{"formula": "BiSbTe3", "sg": "Pmn2_1", "case": "free-standing 2D crystal, 2 layers thick", "xc": "rVV10", "hole effective mass mh* harmonically averaged over directions [m0]": 0.475}
{"formula": "CrLaCl6", "sg": "Fm-3m", "xc": "PBEsol+U", "remark": "doubtful", "hole effective mass mh* harmonically averaged over directions [m0]": 1.845}